Calculated properties

hydroxylated α-cristobalite SiO2(101) (single silanols, 4.9 OH/nm²), loss peak (mostly the O-H stretch of hydrogen-bonded OH bonded to Si) in the infrared difference spectrum (after less before, reacting groups only, field normal to the surface, 20 cm-1 line width) of the step O-Hf(OMe)3* + H2S → O-Hf(OMe)2(SH)* + MeOH (earlier: Hf(OMe)4 monomer binds at O-H and loses OMe as MeOH), cell area 1.6 nm²
functional: r²SCAN+rVV10
remark: such values missed their lab check in r2SCAN+rVV10; the product may have lower forms
harmonic frequency: 3384 cm⁻¹

wurtzite ZnO (space group P63mc), N on O's site next to Na on Zn's site, charge +4, C1 symmetry, local vibrational mode: the 2nd highest of 5 found about its light atoms, mainly a stretch of O-N
functional: PBEsol at r²SCAN's lattice
remark: its lab check passed, but had no case like this; further local modes may be missing
harmonic vibrational frequency: 1266 cm⁻¹

clean Mo(110) surface, band of the antisymmetric deformation of CH3 bonded to N (2 modes per cell) at the reacting site after the step NMe2* → MeN=CH2* + H* (earlier: NMe2 is adsorbed alone), cell area 1.1 nm²
functional: r²SCAN+rVV10
remark: such values missed their lab check in r2SCAN+rVV10; the product may have lower forms
intensity-weighted mean harmonic frequency: 1466 cm⁻¹
harmonic wavenumber ν̃ of the deuterated analogue (D instead of H): 1057 cm⁻¹

cubic Y2O3 (space group Ia-3), Ge on Y's site next to Si on Y's site, charge 0, C1 symmetry, local vibrational mode: the 2nd highest of 4, mainly a stretch of O-Si
functional: r²SCAN
remark: its lab check passed, but had no case like this
harmonic vibrational frequency: 789 cm⁻¹
wavenumber ν̃ in the harmonic approximation (Si-30 replacing Si-28 on the defect's Si site): 781 cm⁻¹
harmonic vibrational frequency with ¹⁸O substituted for ¹⁶O at an O site 1.68 Å from the defect Si atom: 760 cm⁻¹

monoclinic hafnium(IV) oxide (space group P2_1/c, no. 14), W_Hf-Si_Hf complex, charge 0, C1 symmetry, local vibrational mode: the highest of 2, mainly a stretch of O-Si
functional: r²SCAN
remark: its lab check passed, but had no case like this
harmonic vibrational frequency: 938 cm⁻¹
wavenumber ν̃ in the harmonic approximation (Si-30 replacing Si-28 on the defect's Si site): 933 cm⁻¹
harmonic vibrational frequency with ¹⁸O substituted for ¹⁶O at an O site 1.65 Å from the defect Si atom: 899 cm⁻¹

hexagonal gallium mononitride, Be_i-Sc_Ga complex, charge +2, Cs symmetry, local vibrational mode: the 3rd highest of 7, mostly of atoms other than the defect's Be, in a phonon gap
functional: r²SCAN
remark: its lab check passed, but had no case like this
harmonic vibrational frequency: 511 cm⁻¹

H-terminated Si(110) (apart from the reaction site), band of the Si-H stretch of SiH bonded to three Si (2 modes per cell) beside the reacting site before the step Si2H6(g) → SiH3* + SiH3* (at two bonded surface atoms (bare Ge and bare Ge)), cell area 1.3 nm²
functional: GGA-PBEsol
intensity-weighted mean harmonic frequency: 2078 cm⁻¹

tungstenite (tungsten(IV) sulfide) (space group P6_3/mmc, no. 194), H_i-Nb_W complex, 2H polytype, at the measured lattice, charge 0, C2v symmetry, local vibrational mode: the highest of 5
functional: HSE
harmonic vibrational frequency: 1636 cm⁻¹

clean Ir(111) surface, band of the symmetric C-H stretch of CH3 bonded to Ir (one mode per cell) at the reacting site before the step Me* + H* → CH4 (earlier: CH4 dissociates at a bond to H), cell area 1.0 nm²
functional: rev-vdW-DF2
remark: such values missed their lab check in r2SCAN+rVV10
harmonic frequency: 2930 cm⁻¹

bare β-Si3N4(0001), band of the antisymmetric C-H stretch of CH3 bonded to N (the 2nd highest in wavenumber of 3 such; one mode per cell) at the reacting site after the step SiMe3(NMe2) → SiMe3* + NMe2*, 1.5 nm² cell
functional: GGA-PBEsol
remark: such values missed their lab check in r2SCAN+rVV10; the product may have lower forms
harmonic frequency: 2988 cm⁻¹

A-type lanthanum sesquioxide, V_La-Al_La complex, charge -3, C1 but nearly Cs symmetry, local vibrational mode: the 4th highest of 4, mainly a stretch of O-Al
functional: r²SCAN
remark: its lab check passed, but had no case like this
harmonic vibrational frequency: 605 cm⁻¹
harmonic vibrational frequency with ¹⁸O substituted for ¹⁶O at an O site 1.82 Å from the defect Al atom: 589 cm⁻¹

HfZrO4 (space group Pc), Al on Hf's site next to C on O's site, polar orthorhombic phase, Hf and Zr in alternate (001) planes, charge 0, at a 3-fold site of O, C1 symmetry, local vibrational mode: the highest of 2, shared by the defect's C and Al
functional: r²SCAN
remark: its lab check passed, but had no case like this
harmonic vibrational frequency: 860 cm⁻¹
harmonic LVM frequency (defect carbon as ¹³C instead of ¹²C): 842 cm⁻¹